DFT results

At the r²SCAN+rVV10 shifted to the HSE06 gap level, C4H16B2N2 (P-1, no. 2) shows a photon energy hν at the 1 per micron onset of direct absorption of 7.31 eV, a calculated energy difference ΔE (absorption onset minus band gap) of 0.44 eV, a photon energy hν at the 10 per micron onset of direct absorption of 7.84 eV, a coefficient of direct absorption for 589 nm light of 0.00 per μm and an ideal solar cell efficiency for a 0.5 μm thick absorber with direct absorption only of 0.0 %.
At the DFT-r2SCAN level, BaRh6Ge3Si (P-6m2) shows a bulk modulus B0 of 174 GPa.